* HfZr2Pt4Ge4 (space group Immm): r²SCAN+rVV10 ΔH<sub>f</sub> -0.83 eV per atom
* NpSbSe (space group P4/nmm): PET-OMat-S (machine-learned potential) elastic stiffness constant C<sub>44</sub> 38.44 GPa, VRH Poisson's ratio 0.206, isotropic aggregate V<sub>P</sub> 3.461 km s⁻¹, isotropic aggregate V<sub>S</sub> 2.106 km s⁻¹, elastic-constant Debye temperature T<sub>D</sub> 236.0 K